Compound; Space group; System; Theory; Remark; Result
Ta2CO; P4/mmm; -; HSE06; doubtful: it includes the strain energy of another functional's geometry; E_mix (ref. TaC and TaO, both Fm-3m) -65.57 meV per atom
tetragonal Be2CuAlTe4 (beryllium copper aluminum telluride); #121; under an applied pressure of 4.5 GPa; HSE06; -; computed VBM–CBM gap 2.23 eV
tetragonal RbK2H2F; #139; -; PET-MAD-S 1.6 (machine-learned potential); -; "modulus of rigidity (Hill average) 13.11 GPa; Young's modulus (Voigt–Reuss–Hill average) 32.06 GPa; C11 36.32 GPa; C12 16.80 GPa; C13 5.67 GPa; C33 44.48 GPa"
tetragonal intermetallic HfTi2Al4; #139; -; PBEsol; -; electrical resistivity at 300 K 31.6 μΩ-cm
tetragonal CsKOsO4 (cesium potassium osmium oxide); #82; -; PBEsol; -; "modulus of rigidity (Hill average) 4.01 GPa; Young's modulus (Voigt–Reuss–Hill average) 11.08 GPa; C11 27.29 GPa; C12 11.76 GPa; C13 11.43 GPa"
hexagonal hafnium(IV) telluride; #186; -; LDA; without LO-TO splitting; ω_max(Γ) 189 cm^-1
PbCdSn2Se4; Pmmm; -; HSE06; -; formation energy -0.49 eV per atom
tetragonal intermetallic ScPtAg; #107; -; r2SCAN; -; cell volume per atom 17.7 A^3/atom
Ca6Al2C; C2/m; -; PBEsol; -; "ρ_calc 2.013 g/cm³; average nearest-neighbor distance ⟨d_NN⟩ 2.651 Å; lattice parameter along the a axis 12.29 Å; length of lattice vector b 7.098 Å; c 7.098 Å; cell angle beta (conventional cell) 125.3 degrees"
cubic ZrMnCoGe (zirconium manganese cobalt germanide); #216; biaxial ε_∥ = +3%, (001) plane; r2SCAN; -; "strain-induced change in total energy 27.06 meV per atom; mean in-plane stress (negative in compression) 10.26 GPa"
K2Ca2AsP; P-4m2; -; WC; -; computed minimum direct energy gap 1.297 eV
tetragonal SrMgO2 (strontium magnesium oxide); #129; -; PBEsol; -; "lowest zone-centre optic mode frequency (negative when imaginary) 53.92 cm^-1; mean clamped-ion dielectric constant 3.682; mean long-wavelength refractive index 1.919; birefringence (n_e − n_o) 0.071"
ScNiC2; P4/nmm; -; r2SCAN; -; cell volume per atom 10.2 A^3/atom
LiLa2NbO6; P21/c; -1% biaxial strain in the (001) plane; HSE06; -; computed minimum direct energy gap 5.186 eV
orthorhombic intermetallic Mo2RhPt; #47; -; PBEsol; -; "transverse elastic wave velocity in the polycrystal 3.433 km/s; elastic Debye temperature θ_D 465.4 K"
BaSrCdBr6; Imm2; -; BLYP; doubtful: it relaxed to a cell whose proportions differ from the given one's by over 8%; cell volume per atom 37.8 A^3/atom